Simulation summary

Ge(001)-2×1 surface without adsorbates, band of the symmetric P-H stretch of PH2 bonded to Ge (one mode per cell) at the reacting site after the step PH3(g) → PH2* + H* (at the two atoms of one dimer (bare Ge and bare Ge)), computational cell 2.6 nm² in area by r2SCAN+rVV10 (remark: the product may have lower forms) => wave number (harmonic) 2347 cm-1, anharmonic frequency (Morse estimate) 2255 cm-1, harmonic wavenumber with deuterium substituted for hydrogen 1684 cm-1
Ta(NMe2)5 adsorbed on fluorinated bixbyite In2O3(111), with 3.4 bridging F per nm², 0.56 intact molecules per nm² by rev-vdW-DF2//r2SCAN+rVV10 (remark: not checked against measurements; a bond of the surface opens) => adsorption energy, defined as E(adsorbate/surface) − E(surface) − E(free adsorbate) -1.46 eV
fluorinated α-Al2O3(1-102) with surface densities of 8.2 nm⁻² terminal F and 8.2 nm⁻² bridging F, etch step *AlF + *O + HF(g) + H2O(g) → *AlF-F + *O-H + H2O(g), where F is shared with Al (HF splitting its H-F bond over AlF and O, with H2O as the proton's relay), at a site with one Al that starts bonded to O at 1.83, O at 1.85, O at 1.88, O at 1.94, O at 2.00 and F at 1.93 Å, 1.22 nm² cell by RPBE//r2SCAN+rVV10 (remark: not checked against measurements; a barrierless path may exist; a better way to the gas may need less; a higher saddle may lie on the way; no saddle was found; other bonds change too; the surface is metastable, as it has a lower form) => activation energy barrier with the start of the path taken as zero 2.89 eV
HfS2 (P-3m1) with 2.08% of the Hf sites occupied by V (3.1×10²⁰ cm⁻³), bulk layered material, ordered neutral dopants, lattice constants fixed at pristine r2SCAN+rVV10 values, SOC neglected by LAK on r2SCAN+rVV10 geometries (remark: not checked against measurements) => mean energy of the majority-spin V d level in the valence band above the valence band edge -0.21 eV, bottom of the majority-spin V d level in the valence band (above the valence band edge) -0.26 eV, top of the V d level in the VB, majority spin, relative to the VBM -0.11 eV, majority-spin V d-level occupancy in the VB 100 %, share on V of the majority-spin V d level in the valence band 50 %
O vacancy near the interface of SiO2 on a Si0.75Ge0.25(001) layer strained to the Si lattice, d = 0.4 Å from interface 1 into a-SiO2, local coordination 2 × Si by HISS (remark: one site in one model; a metastable level in HSE06; the same calculation in HSE06 missed its lab check) => trap energy ET − EV for the +2/+1 transition, with respect to the Si0.75Ge0.25 valence band 0.07 eV
N on O's site near the interface of amorphous Al2O3 on amorphous InGaZnO4, 1.8 Å into the amorphous InGaZnO4 from interface 2, at a site bonded to 2 In + 2 Zn, Fermi level at the VBM of amorphous InGaZnO4, against N2 molecules and O2 molecules by DFT-r2SCAN (remark: one site in one model; includes a wider rearrangement of the stack; not converged with the cell's size; not checked against measurements) => defect formation energy E_f for q = +2 3.60 eV
the aqueous conversion of [Cu(C2H3O3)(H2O)] (distorted T-shaped, singlet, ligand bound by 1 alcohol OH and 1 carboxyl O, protonated at coordinated alcohol O) to [Cu(C2H3O3)(H2O)2] (T-shaped, singlet, ligand bound by 1 carboxyl O, protonated at alcohol O), balanced by liquid water; ligand, in any protonation state: glycolate by LC-ωPBE-D3(BJ)/SMD//B3LYP-D4 with no outer waters (remark: not checked against measurements) => standard free energy change ΔG° at 25 °C 3.9 kJ mol⁻¹
a-InGaZnO (In:Ga:Zn = 10:1:1), O atom (bonded to 4 In; to 3 In without the defect; 3.57 Å from the defect) at an O vacancy holding one H (charge -1; as H on metal; the missing O was bonded to 2 In and 1 Ga; nearest metals In at 1.6 Å, In at 2.1 Å, Ga at 2.4 Å, Zn at 3.6 Å and In at 3.9 Å) by LAK on r2SCAN geometries (remark: such values missed their lab check; a learned potential made the glass; it may ionize in a larger cell; metals trap two of the electrons, and in HSE06 such forms are almost never as stable as charge +1) => electric quadrupole coupling constant C_Q of the O-17 nucleus 2.21 MHz
ferroelectric orthorhombic hafnium dioxide, F–La complex (F_O–La_Hf), charge -1, spin 1/2, on the O site with 3 Hf at a mean 2.10 Å, about C1 symmetry, nucleus: Hf with 7 O at 2.05 to 2.25 Å, 3.14 Å from the atom with the most spin by r2SCAN on HSE06 geometries (remark: this charge is never the stable one; the electron may be partly the host's own) => Voronoi spin population of the atom 0.218 electrons
protolysis reaction In(CH3)3(g) + CH3C(O)OH(g) → In(CH3C(O)O)(CH3)2(g) + CH4(g) by transition-state theory with Eckart tunneling on ωB97M-V//ωB97X-D3(BJ) (remark: this method missed its lab check on rates; overstated, as the saddle lies below the reactants) => common logarithm of the high-pressure limiting rate coefficient in cm³ molecule⁻¹ s⁻¹ at 100 °C -11.8, common logarithm of the high-pressure limiting rate coefficient in cm³ molecule⁻¹ s⁻¹ at 200 °C -12.5, common logarithm of the high-pressure limiting rate coefficient in cm³ molecule⁻¹ s⁻¹ at 300 °C -12.9, common logarithm of the high-pressure limiting rate coefficient in cm³ molecule⁻¹ s⁻¹ at 400 °C -13.2
solid Fe(C5Me5)(C11H11) (C11H11 has SMILES Cc1ccc(C)[c-]2cccc12), molecular crystal, SG P21/c, 4 f.u./primitive cell by rev-vdW-DF2 (remark: this method missed its lab check on differences between like compounds; this functional's sublimation energies depend on the pseudopotentials) => sublimation energy excluding zero-point and thermal contributions 122.1 kJ mol⁻¹, sublimation enthalpy at 298 K, estimated as the static lattice energy magnitude minus 2RT 117.1 kJ mol⁻¹, energy required to separate the crystal into isolated molecules frozen at their crystal geometry 125.2 kJ mol⁻¹, molecular relaxation energy (gas-phase minimum minus isolated molecule at its crystal geometry) -3.1 kJ mol⁻¹
amorphous In-Zn oxide (In:Zn = 1:5), O atom (bonded to 1 In and 3 Zn; 3.07 Å from the defect) at an O vacancy holding two H (charge +2; as one H on metal and a hydroxyl; the missing O was bonded to 2 In and 2 Zn; nearest metals Zn at 1.9 Å, Zn at 1.9 Å, In at 2.6 Å, In at 2.9 Å and Zn at 3.3 Å) by HSE06 on r2SCAN geometries (remark: such values missed their lab check; a learned potential made the glass) => electric quadrupole coupling constant C_Q of the O-17 nucleus 2.18 MHz
SiO2(101) (α-cristobalite, 4.9 single silanols/nm²), band of the Si-O stretch of OH bonded to Al and Si (one mode per cell) at the reacting site before the step Al-O-H* + HfCl4 → Al-O-HfCl3* + HCl (earlier: AlMe3 monomer binds at O-H and loses Me as CH4, then H2O replaces the grafted group's Me with OH, releasing CH4 (twice)), computational cell 1.6 nm² in area by r2SCAN+rVV10 => ⟨d⟩ of the stretching bonds 1.690 Å, longitudinal interatomic force constant (Cartesian IFC) of the bond 17.6 eV/Å²
niobium disilicide (NbSi2) (P6222), Fe diffusion via vacancies, replacing niobium, with a niobium-site vacancy as its partner by DFT-r2SCAN => Q_Bader(Fe), lowest-energy state 0.12 e, μ(Fe) in the lowest-energy state 1.74 μB, defect relaxation volume in the ground state -12.5 Å^3, minimum Fe-Si distance in the ground state 2.53 Å, minimum Fe-Nb distance in the ground state 3.20 Å
initial intermediate in aqueous-phase Si–Ge bond breaking by OH⁻ in the SiH2(GeH3)–GeH3 cluster model of SiGe, 2 further explicit waters, etchant at 1 mol/L, associative path; at this point: adduct by B3LYP-D4/C-PCM => Si–Ge(leaving group) distance 2.389 Å, Si–O bond distance (new bond) 1.808 Å, angle subtended at the central atom by the added group and the leaving group 94 deg
tungsten hemicarbide (W2C) (P-31m), Pd in an interstitial position (Pd_i) by PBEsol on r2SCAN geometries (remark: not checked against measurements) => Pd defect formation energy (reference: elemental bulk Pd) 4.16 eV
reaction Ru(C6H6)(chd)* + O* → Ru(C6H6)* + cyclo[CH(O)CH2CH2CHCHCH]* on Ru(10-11), chd: 1,3-cyclohexadiene by harmonic transition-state theory on optB88-vdW//rev-vdW-DF2 (remark: the same calculation in rev-vdW-DF2 missed its lab check on barriers; an adsorbate's ring lies on the surface, and has nearly left its metal; the path may rise further; only an estimate, as no saddle converged) => common logarithm of the rate constant of the back reaction in s⁻¹ per site, at 300 °C and unit coverages -15.3
O dangling bond attached through one Ge back-bond near the GeO2/Ge(110) interface, 1.6 Å deep in a-GeO2, measured from interface 1 by DFT-HSE06 (remark: one site in one model; the defect moves or rebonds away from this site; a nearby site is lower; a lower state of another sort isn't counted; its rebonding leaves an atom further out short of a bond; this method missed its lab check) => 0/-1 CTL with respect to the VBM of Ge 0.54 eV, EC − Et (0/-1, Ge) 0.13 eV, 0/-1 CTL referenced to the VBM of amorphous GeO2 3.76 eV, (0/-1) charge transition level below the CBM of amorphous GeO2 1.43 eV
layer of O adatoms on Ni/Si-terminated NiSi(010), b<a<c, O areal density 5.2 nm⁻² by r2SCAN+rVV10 on rescaled rev-vdW-DF2 geometries (remark: the same calculation in rev-vdW-DF2 missed its lab check on pure metals) => mean E_ads per O from H2O(g) with release of H2(g), negative for exothermic adsorption -1.35 eV
Ta5N6 (tantalum nitride) (P63/mcm), Au incorporated on the N sublattice by optB86b-vdW on r2SCAN geometries (remark: not checked against measurements) => solution energy of Au relative to bulk Au and N2 5.28 eV
NbOI2-type NbOClI monolayer with Cl-bridged metal dimers (Cl and I alternating on the bridges), in a form with the metals paired across the other halogen, from a polar start, on its own relaxed lattice by DFT-r2SCAN (remark: not checked against measurements) => total energy with respect to the polar structure 59.53 meV per 8-atom cell
wurtzite aluminium nitride (P63mc), Zr–N complex (Zr_Al–N_i), charge -1, spin 1/2, about C1 symmetry, nucleus: Al with 4 N at 1.78 to 1.92 Å, 1.78 Å from the atom with the most spin by DD-PBE0 on HSE06 geometries (remark: this charge is never the stable one; the isotropic part lacks core polarization) => isotropic hyperfine parameter a for ²⁷Al -10.9 MHz, ²⁷Al dipolar hyperfine coupling b (A∥ = a_iso + 2b) 1.20 MHz
oxidative attack of ClO⁻ on the Si–Si bond of the SiH(SiH3)F–SiH3 cluster model of Si in water, explicit solvation by 3 extra waters, 1 molar etchant, oxidation in more than one elementary step by ωB97M-V/SMD//B3LYP-D4 (remark: this method missed its lab check; only the oxidant's O transfer was searched, and its Cl transfer may be much faster) => Gibbs free energy barrier at 25 °C (largest rise from the reactants or any preceding minimum) 38.5 kJ mol⁻¹, per-bond log10 TST rate (rate in s⁻¹) for 1 M etchant at T = 25 °C 6.0
reduced-density amorphous InGaZnO4 (ρ = 4.75 g cm⁻³), O atom (bonded to 2 In and 1 Zn; 3.24 Å from the defect) at two interstitial H from a split H2 (charge 0; as one H on metal and a hydroxyl; the metals nearest to either H are In at 1.7 Å, Zn at 2.4 Å, Zn at 2.4 Å, In at 2.8 Å and Zn at 3.4 Å) by DFT-r2SCAN (remark: such values missed their lab check; a learned potential made the glass; the structure isn't a minimum in HSE06) => electric quadrupole coupling constant C_Q of the O-17 nucleus 4.62 MHz, asymmetry parameter of the nuclear quadrupole interaction 0.68